With LDA, we obtain for Zn2AsN3 (space group Cmc21) an electron effective mass m* of 0.20 m_e.